First-principles data

compound; space group; theory; N(EF) [per eV per atom]
EuCu4Ga; Cmmm; r2SCAN; 0.59